DFT results

o-hafnium oxide (Pca2₁), Ti_Hf-Hᵢ pair by HSE06 hybrid DFT (remark: some electrons of Ti_Hf–H_i(-6) may be the host's own; Ti_Hf–H_i(-6) may not be converged; shallow levels aren't counted) => lowest stable charge -6 e
monoclinic zirconia (P2₁/c), Al_Zr-Ge_Zr pair by HSE06 hybrid DFT (remark: shallow levels aren't counted) => lowest stable charge -3 e